Simulation summary

DFT-r2SCAN gives ScHf2TaCo8 (R3m) a maximum ρλ over the transport axes of 22.3 ×10⁻¹⁶ Ω m² and a transport spin polarization of 43 %.

DFT-r2SCAN gives YNiRh2 (R-3m) a maximum ρλ over the transport axes of 18.5 ×10⁻¹⁶ Ω m².

DFT-r2SCAN predicts that Ba5PtAg (P21/m) has a maximum ρλ over the transport axes of 67.0 ×10⁻¹⁶ Ω m² and a transport spin polarization of -7 %.

DFT-r2SCAN gives Y2Au4Ga3Ge (P-4m2) a maximum ρλ over the transport axes of 15.0 ×10⁻¹⁶ Ω m².

DFT-r2SCAN predicts that Mg2Ag3Zn2 (C2/m) has a maximum ρλ over the transport axes of 14.7 ×10⁻¹⁶ Ω m².

DFT-r2SCAN gives Ti4Mn3Ru (Pmmm) a maximum ρλ over the transport axes of 20.6 ×10⁻¹⁶ Ω m² and a transport spin polarization of -27 %.

DFT-r2SCAN gives TiVCAs (P-6m2) a maximum ρλ over the transport axes of 28.4 ×10⁻¹⁶ Ω m².

DFT-r2SCAN gives BiInRuO6 (P-31c) a maximum ρλ over the transport axes of 88.4 ×10⁻¹⁶ Ω m² and a transport spin polarization of 28 %.